| compound | symmetry | system | theory | remark | result |
|---|---|---|---|---|---|
| SiHCl₃/fluorinated m-ZrO₂(1̄11) (18.0 F nm⁻²) | - | coverage 0.75 per nm², intact | r²SCAN+rVV10 | the surface is metastable, as it has a lower form | net Bader charge of the adsorbate 0.04 e; ΔE_vac on adsorption -0.12 eV |
| TiSi₂ (titanium disilicide) | #70 | freestanding 1.07 nm (001) film, with a the shortest axis and c the longest, 5 atomic layers, with 5.1 N atoms/nm² adsorbed in an ordered layer on the top face, 300 K, current along [100] | RPBE on rescaled r²SCAN geometries | not checked against measurements | Sharvin conductance per unit width with EF shifted by -0.2 eV 6.41 G₀/nm; Sharvin conductance per unit width with EF shifted by -0.1 eV 5.34 G₀/nm; Sharvin conductance per unit width with EF shifted by +0.1 eV 6.86 G₀/nm; Sharvin conductance per unit width with EF shifted by +0.2 eV 7.92 G₀/nm |